Simulation summary

When the band of the symmetric Pt-O stretch of O bonded to three Pt (mixed with the Pt-O stretch of O bonded to Pt and Ru; one mode per cell) at the reacting site after the step RuO4 → RuO3* + O* on uncovered (111) face of platinum (1.1 nm² cell) is calculated with PBEsol (remark: the product may have lower forms), the mean bond length ⟨r⟩ of the stretching bonds is 2.028 Å.